compound, case, theory, remark, Rh-C separation at the saddle point for the dissociating bond [angstrom], "rigid-slab imaginary frequency at the first-order saddle point, given as a positive number [1/cm]", q_Bader(ads) at the TS [e], zero-point energy correction to the forward activation energy [eV]
reaction Rh(cod)(Cp)* → Rh(Cp)* + cod* on Rh(211) precovered with 7.9 O per nm², "1.78 nm² cell, cod: 1,5-cyclooctadiene", rev-vdW-DF2, DFT didn't follow the whole path, 3.11, 65, 0.89, 0.06